First-principles data

Compound & System & Method & Remark & Result \\
\hline
gaseous Cu(nacnac)(C2H4) & name: (N,N'-dimethyl-2,4-pentanediiminato)(ethylene)copper & B2GP-PLYP-D3(BJ)//ωB97X-D3(BJ) & not checked against measurements; the ion is at best metastable & adiabatic electron affinity (rearranged anion) -0.94 eV; VDE of the rearranged anion 1.37 eV \\
gaseous TaO(OH) & name: hydroxooxotantalum & r2SCAN-D4//ωB97X-D3(BJ) & not checked against measurements; lacks much of the ion's spin-orbit lowering & electron affinity E(optimized neutral) − E(optimized anion) 1.14 eV \\
gaseous Mn(SiH3)(CO)5 & name: pentacarbonyl(silyl)manganese & r2SCAN-D4//ωB97X-D3(BJ) & not checked against measurements & electron affinity E(optimized neutral) − E(optimized anion) 0.99 eV; negative-ion vertical detachment energy 2.55 eV \\
gaseous ScH(OiPr) & name: hydrido(isopropoxo)scandium & ωB97M-V//ωB97X-D3(BJ) & not checked against measurements & electron affinity E(optimized neutral) − E(optimized anion) 0.63 eV \\
gaseous W(CO)2 & name: dicarbonyltungsten & B2GP-PLYP-D3(BJ)//ωB97X-D3(BJ) & this method's mean absolute error is over its lab check's limit & electron affinity E(optimized neutral) − E(optimized anion) 1.63 eV \\
gaseous Si(allyl)Cl2 & name: (allyl)dichlorosilicon & ωB97M-V//ωB97X-D3(BJ) & not checked against measurements & electron affinity E(optimized neutral) − E(optimized anion) 2.47 eV \\
gaseous ZnEt(iPr) & name: ethyl(isopropyl)zinc & CCSD(T)//ωB97X-D3(BJ) & not checked against measurements; more diffuse functions might bind the anion more; the ion is at best metastable & electron affinity E(optimized neutral) − E(optimized anion) -0.38 eV; negative-ion vertical detachment energy 0.18 eV \\
gaseous Fe(CO)2(NCMe) & name: (acetonitrile)dicarbonyliron & ωB97M-V//ωB97X-D3(BJ) & not checked against measurements; spin-contaminated & electron affinity E(optimized neutral) − E(optimized anion) 1.47 eV \\